HSE06 on r2SCAN geometries run on 4H-SiC:Sn (P63mc, [Sn] = 1.3×10²¹ cm⁻³, 2.78% of C sites), periodic neutral impurity centers of 3m symmetry, hexagonal site with a first shell of 4 Si, pristine r2SCAN lattice vectors, non-SOC calculation (remark: not checked against measurements; another form is close in energy, and other methods may prefer it) finished: change in CBM energy due to doping, with the host atom cores as reference = -0.071 eV, retained spectral weight at the conduction band minimum (CBM) = 93 %, Sn contribution to the conduction band minimum = 5.2 %
LAK on r2SCAN+rVV10 geometries run on 2H polytype of WS2 (P63/mmc) with nitrogen replacing 6.25% of the sulfur (2.3×10²¹ dopant atoms per cm³), layered bulk, neutral dopants in a periodic supercell, undoped r2SCAN+rVV10 lattice parameters, without SOC (remark: not checked against measurements; its carriers are neither clearly free nor bound) finished: change in CBM energy due to doping, with the host atom cores as reference = 0.147 eV, retained spectral weight at the conduction band minimum (CBM) = 88 %, N contribution to the conduction band minimum = 0.7 %
LAK on r2SCAN geometries run on 4H-SiC:Sn (P63mc, [Sn] = 1.0×10²¹ cm⁻³, 2.08% of C sites), periodic neutral impurity centers of 3m symmetry, hexagonal site with a first shell of 4 Si, pristine r2SCAN lattice vectors, non-SOC calculation (remark: not checked against measurements; another form is close in energy, and other methods may prefer it) finished: change in CBM energy due to doping, with the host atom cores as reference = -0.060 eV, retained spectral weight at the conduction band minimum (CBM) = 95 %, Sn contribution to the conduction band minimum = 3.1 %
LAK on r2SCAN geometries run on bulk GaN (P63mc) in which germanium occupies 2.78% of the nitrogen positions (impurity density 1.2×10²¹ cm⁻³), periodically doped with neutral impurities, r2SCAN cell parameters from before doping, excluding SOC (remark: not checked against measurements) finished: change in CBM energy due to doping, with the host atom cores as reference = 0.098 eV, retained spectral weight at the conduction band minimum (CBM) = 93 %, Ge contribution to the conduction band minimum = 1.0 %, conduction band edge spin splitting (minority minus majority) = 0.017 eV
TASK on r2SCAN geometries run on B-doped 4H-SiC (P6₃mc, 1.56% of C sites substituted, 7.6×10²⁰ cm⁻³), r2SCAN cell dimensions of the dopant-free crystal, periodic neutral dopants, k site 4-fold coordinated by Si, local point group 3m, spin-orbit effects excluded (remark: not checked against measurements; another form is close in energy, and other methods may prefer it; its carriers are neither clearly free nor bound) finished: change in CBM energy due to doping, with the host atom cores as reference = 0.049 eV, retained spectral weight at the conduction band minimum (CBM) = 99 %, B contribution to the conduction band minimum = 0.6 %, conduction band edge spin splitting (minority minus majority) = 0.003 eV
DFT-r2SCAN run on heavily gallium-doped 3C-SiC (F-43m, doping concentration 3.0×10²¹ cm⁻³, 6.25% C-site substitution), periodically doped with neutral impurities, r2SCAN cell parameters from before doping, excluding SOC (remark: not checked against measurements; its carriers are neither clearly free nor bound) finished: change in CBM energy due to doping, with the host atom cores as reference = 0.069 eV, retained spectral weight at the conduction band minimum (CBM) = 95 %, Ga contribution to the conduction band minimum = 5.5 %
DFT-r2SCAN run on Ge-doped 4H-SiC (P6₃mc, 1.56% of C sites substituted, 7.6×10²⁰ cm⁻³), r2SCAN cell dimensions of the dopant-free crystal, periodic neutral dopants, k site 4-fold coordinated by Si, local point group 3m, spin-orbit effects excluded (remark: not checked against measurements; another form is close in energy, and other methods may prefer it) finished: change in CBM energy due to doping, with the host atom cores as reference = -0.021 eV, retained spectral weight at the conduction band minimum (CBM) = 81 %, Ge contribution to the conduction band minimum = 1.1 %
TASK on r2SCAN+rVV10 geometries run on 2H-MoSe2 (P63/mmc) with N on 1.56% of the Se sites (5.0×10²⁰ cm⁻³), bulk layered crystal, periodic array of neutral dopants, at the undoped r2SCAN+rVV10 lattice, no spin-orbit coupling (remark: not checked against measurements; its carriers are neither clearly free nor bound) finished: change in CBM energy due to doping, with the host atom cores as reference = 0.045 eV, retained spectral weight at the conduction band minimum (CBM) = 93 %, N contribution to the conduction band minimum = 0.1 %, conduction band edge spin splitting (minority minus majority) = 0.015 eV